DFT results

Q: What does vdW-DF-C09 give for the point defect Ag(Mg) in AuGaMg2Sr (I4mm, no. 107) (1/10 substitution) (remark: doubtful: it includes the strain energy of another functional's geometry)?
A: The substitution energy E_sub is 0.26 eV.